Computed values

r2SCAN gives Co3 Ni2 Ru1 Si4 (P2/m, monoclinic) an electronic DOS in a window of about ±0.4 eV centered on the Fermi energy of 0.594 states/eV per atom.
vdW-DF2 gives D024 TiPt₃ (P6₃/mmc, hexagonal) an electronic DOS in a window of about ±0.4 eV centered on the Fermi energy of 0.618 states/eV per atom.